Computed values

According to r2SCAN, Ga diffusion along the coincidence interface of Cu(111) with N-terminated TiN(111) (matched at 4:3 surface cells, rotated by 30°, TiN strained by -2.4% and -2.4%) (remark: this method missed its lab check; an idealized interface) has a migration barrier of the pair of substitutional Ga and a vacancy on Cu sites (along [-101]) of 0.72 eV and a migration barrier of the pair of substitutional Ga and a vacancy on Cu sites (along [1-21]) of 0.72 eV.

According to RPBE, Ga diffusion along the fcc Cu Σ3[11̄0](111) STGB (remark: the same calculation in r2SCAN missed its lab check) has a migration barrier of the pair of substitutional Ga and a vacancy on Cu sites (along [1-10]) of 0.69 eV and a migration barrier of the pair of substitutional Ga and a vacancy on Cu sites (along [11-2]) of 0.69 eV.